{"compound": "CuNdS2", "space_group": "P2_1/c, no. 14", "method": "DFT (PBE)", "formation energy [eV per atom]": -1.4}
{"compound": "trigonal strontium digermanide", "method": "hybrid DFT (HSE06)", "formation energy [eV per atom]": -0.5}